DFT results

According to rev-vdW-DF2, the reaction C2* → 2 C* on Mo(110) precovered with 10.7 O per nm² (1.12 nm² cell) (remark: not checked against measurements; the layer rearranges into a higher form than its reference, and a lower one may exist; the layer has a lower arrangement that the search missed) has a ΔE of reaction with adsorbates at infinite separation of -1.60 eV.